Simulation summary

monoclinic AuAg2Na3C6 in C2/m by optB86b-vdW -> excess enthalpy over a mechanical mixture of P4/mmm NaAgC2 and P4/mmm NaAuC2 -1.945 meV/atom